DFT results

[r²SCAN] LiCu2Mg2Be2Al3S10 in P21: ρ = 2.69 g cm⁻³, energy above the lowest-energy combination of other phases = 27 meV atom⁻¹, E_coh per atom = 4.27 eV atom⁻¹
[r²SCAN] WNa2O4 in Fddd, No. 70: ρ = 4.62 g cm⁻³, energy above the lowest-energy combination of other phases = 46 meV atom⁻¹, E_coh per atom = 5.36 eV atom⁻¹
[r²SCAN] Sc15RbO4 in P-6m2, No. 187: ρ = 3.30 g cm⁻³, energy above the lowest-energy combination of other phases = 76 meV atom⁻¹, E_coh per atom = 4.84 eV atom⁻¹, Fermi-level density of states = 0.47 per eV per atom
[r²SCAN+rVV10] SnS2 in R-3m, No. 166: ρ = 4.34 g cm⁻³, energy above the lowest-energy combination of other phases = -84 meV atom⁻¹, E_coh per atom = 3.73 eV atom⁻¹; vs observed: SnS2 (P-3m1): cohesive energy = 3.49 eV per atom (heats of formation); SnS2 (berndtite, P-3m1): density = 4.5 g/cm³ (synthetic)